First-principles data

1. hexagonal RbZnBe3F9 [P-6c2, #188], 300 K: DFT (r2SCAN) lattice thermal conductivity within one 100 nm grain (c) 1.7 W/(m K)
2. RbMo(SO4)2 [P-3], at 300 K: r²SCAN+U lattice thermal conductivity within one 100 nm grain (a) 1.6 W/(m K), lattice thermal conductivity within one 100 nm grain (b) 1.6 W/(m K)